Calculated properties

At the r2SCAN+SOC level, a (1 0 1)-oriented surface of AuRu4Sc5 in P4/mmm (9.4 Å film) shows a computed E_gap of 0.0 eV.

According to HSEsol+SOC, a (0 1 0)-oriented surface of CoHf2Sn in P2_1/m (3.6 Å film) has a computed E_gap of 0.0 eV.

According to DFT-HSE06, a (1 0 0)-oriented surface of BeP2Sr2 in Cmc2_1 (3.9 Å film) has a computed E_gap of 2.1 eV.

At the DFT-HSE06 level, a (10-10)-cut slab of Ca2InPd4Sn (about 8 Å thick, with Sr for the outermost Ca) shows a computed E_gap of 0.0 eV.